Calculations on BiLi3O4 in I-43m with MACE-MPA-0 (machine-learned potential) yield a volume of 10.8 Å³/atom.

With DFT (r2SCAN), we obtain for ZnCo2Sc3 in P4/mmm a volume of 16.1 Å³/atom.

Calculations on Bi4TeSe3S2 in Cm with rev-vdW-DF2 yield a volume of 28.9 Å³/atom.

With DFT (r2SCAN), we obtain for CdZn3Be4S2Te6 in Fmm2 a volume of 23.9 Å³/atom.

With hybrid DFT (HSE06), we obtain for In2Pd12ZrHf in I4/mmm a volume of 16.0 Å³/atom.

With PET-MAD-S 1.6 (machine-learned potential), we obtain for CuRu4Ti5 in P4/m a volume of 14.5 Å³/atom.

Calculations on Sr3CaN2H2 in R-3m with PET-OMAD-S (machine-learned potential) yield a volume of 18.2 Å³/atom.

With DFT-PBEsol, we obtain for W4V8Zr4C5N3 in Fmm2 a volume of 11.9 Å³/atom.